| crystal | symmetry | case | functional | remark | result | measured |
|---|---|---|---|---|---|---|
| TaHf3C4 | Pm-3m | - | HSE03 | - | N(E) within ~0.2 eV of EF 0.144 states/eV per atom | - |
| hexagonal Au₂Pd₃La | P6/mmm | constrained to the SrPd₃Au₂ lattice | MS-B86bl | - | N(E) within ~0.2 eV of EF 0.405 states/eV per atom | - |
| tetragonal Pd₃Co | P4/mmm | - | DFT-PBEsol | - | N(E) within ~0.2 eV of EF 1.027 states/eV per atom; spin polarization near EF -53.69 %; largest on-site spin moment 2.060 Bohr magnetons | Pd3Co (phase not stated): ordered moment = 1.92 μB (for Co, neutron diffraction) |
| TiSSe | P63mc | - | DFT (LDA) | - | N(E) within ~0.2 eV of EF 0.315 states/eV per atom | - |
| Zr6PtSb2 | P-62m | - | DFT-HSE06 | - | N(E) within ~0.2 eV of EF 0.484 states/eV per atom | - |
| monoclinic Pb₃Sn₅Si₂ | Cm | constrained to the Sn₅Ge₃Si₂ lattice | DFT (LDA) | - | N(E) within ~0.2 eV of EF 0.042 states/eV per atom | - |
| rhombohedral ZnRh₃Ca₂ | R-3m | - | DFT-r2SCAN | - | N(E) within ~0.2 eV of EF 0.750 states/eV per atom; intraband plasma frequency ωp (isotropic average) 3.376 eV; Drude plasma frequency for light polarized in the basal plane 3.846 eV; c-axis Drude plasma frequency 2.146 eV; mean ρ0 × λ over crystal directions 18.59 10⁻¹⁶ Ω m²; in-plane ρλ product 14.67 10⁻¹⁶ Ω m² | - |
| tetragonal Ni₂YSi₂ | I4/mmm | +2% isotropic strain within the (110) plane | DFT-PBEsol | - | N(E) within ~0.2 eV of EF 0.668 states/eV per atom; energy relative to the unstrained structure 8.781 meV/atom; mean in-plane normal stress in the tension-positive convention 4.561 GPa | - |
| B2 CoTi | Pm-3m | +3% isotropic strain within the (110) plane | DFT-PBEsol | - | N(E) within ~0.2 eV of EF 1.117 states/eV per atom; average band velocity magnitude at EF 3.125 10⁵ m/s; spin polarization near EF 15.95 %; largest on-site spin moment 0.772 Bohr magnetons; energy relative to the unstrained structure 18.68 meV/atom; mean in-plane normal stress in the tension-positive convention 7.051 GPa | - |
| monoclinic TiMgNa₂Te₄ | P2/m | - | r2SCAN+SOC | - | N(E) within ~0.2 eV of EF 0.169 states/eV per atom | - |
| tetragonal Ag₃ZnBa | I4mm | - | r2SCAN+SOC | - | N(E) within ~0.2 eV of EF 0.385 states/eV per atom | - |
| tetragonal Au₂Ni₄MnMgN₂ | I4/mmm | - | DFT-HSE06 | not the ground state | N(E) within ~0.2 eV of EF 0.147 states/eV per atom; spin polarization near EF -17.81 %; largest on-site spin moment 3.492 Bohr magnetons | - |
| tetragonal W₂V | I4/mmm | applied [001]–[110] shear of +1.5% | TM | - | N(E) within ~0.2 eV of EF 0.464 states/eV per atom; average band velocity magnitude at EF 6.549 10⁵ m/s; energy relative to the unstrained structure 0.916 meV/atom; tangential stress 1.523 GPa | - |
| orthorhombic Al₂Ir | Immm | - | r2SCAN-L | - | N(E) within ~0.2 eV of EF 0.183 states/eV per atom; average band velocity magnitude at EF 7.767 10⁵ m/s | - |
| orthorhombic AlW | Pmma | - | DFT-PBEsol | - | N(E) within ~0.2 eV of EF 0.474 states/eV per atom; average band velocity magnitude at EF 5.788 10⁵ m/s; intraband plasma frequency ωp (isotropic average) 6.014 eV; mean ρ0 × λ over crystal directions 9.320 10⁻¹⁶ Ω m² | - |
| tetragonal Cu₂Mo | P4/mmm | - | MS-B86bl | - | N(E) within ~0.2 eV of EF 0.811 states/eV per atom | - |
| TaNbRu3 | Cmcm | - | LDA (VWN) | - | N(E) within ~0.2 eV of EF 0.683 states/eV per atom | - |
| trigonal VW₃C₂Si₂ | P3m1 | - | HSE12s+SOC | - | N(E) within ~0.2 eV of EF 0.436 states/eV per atom | - |
| hexagonal close-packed titanium | - | +2.4% isotropic strain within the (10-10) plane | LDA (VWN) | - | N(E) within ~0.2 eV of EF 1.290 states/eV per atom; average band velocity magnitude at EF 2.485 10⁵ m/s | - |
| tetragonal Ga₂AgZr | P4/mmm | +1.5% isotropic strain within the (001) plane | MS2 | - | N(E) within ~0.2 eV of EF 0.349 states/eV per atom; average band velocity magnitude at EF 6.471 10⁵ m/s | - |
| orthorhombic AgIr₂Sc₃ | Cmmm | - | DFT-r2SCAN | - | N(E) within ~0.2 eV of EF 0.481 states/eV per atom; intraband plasma frequency ωp (isotropic average) 5.043 eV; mean ρ0 × λ over crystal directions 11.60 10⁻¹⁶ Ω m² | - |
| cubic LaAg₂Ca | Fm-3m | constrained to the CaMg₂La lattice | HISS | - | N(E) within ~0.2 eV of EF 0.841 states/eV per atom; average band velocity magnitude at EF 4.931 10⁵ m/s | - |
| orthorhombic In₃SbP₂As₂ | Amm2 | - | DFT-r2SCAN | - | N(E) within ~0.2 eV of EF 0.226 states/eV per atom | - |
| TaF4 | I4/mmm | - | rVV10 | - | N(E) within ~0.2 eV of EF 0.594 states/eV per atom | - |
| tetragonal AlTiSc₂C | P4/mmm | - | DFT (LDA) | - | N(E) within ~0.2 eV of EF 0.456 states/eV per atom | - |
| Ta4Mo | R-3m | - | HISS | - | N(E) within ~0.2 eV of EF 0.776 states/eV per atom; Voigt–Reuss–Hill shear modulus 85.11 GPa; Young's modulus (Voigt–Reuss–Hill average) 226.5 GPa; C11 320.9 GPa; C12 176.8 GPa; C13 156.2 GPa | - |
| Ti6ZnSn2 | P-62m | - | DFT-r2SCAN | - | N(E) within ~0.2 eV of EF 0.917 states/eV per atom | - |
| orthorhombic ZrTaCN | Pmm2 | constrained to the HfZrCN lattice | DFT-PBEsol | - | N(E) within ~0.2 eV of EF 0.233 states/eV per atom | - |
| orthorhombic AlHf₅ | Cmmm | - | DFT-HSE06 | - | N(E) within ~0.2 eV of EF 0.778 states/eV per atom; Voigt–Reuss–Hill shear modulus 59.56 GPa; Young's modulus (Voigt–Reuss–Hill average) 150.1 GPa; Poisson's ratio (Voigt–Reuss–Hill average) 0.260; aggregate compressional wave velocity VP 3.927 km/s; isotropic aggregate VS 2.237 km/s | - |
| tetragonal ordered RuGe₀.₂Si₀.₈ | P4/mmm | - | r2SCAN+rVV10+SOC | - | N(E) within ~0.2 eV of EF 0.096 states/eV per atom | - |
| tetragonal ScYSi | P4/nmm | - | vdW-DF-cx | - | N(E) within ~0.2 eV of EF 1.136 states/eV per atom | - |
| orthorhombic Ti₃HfCN₂ | Imm2 | - | DFT-r2SCAN | - | N(E) within ~0.2 eV of EF 0.646 states/eV per atom | - |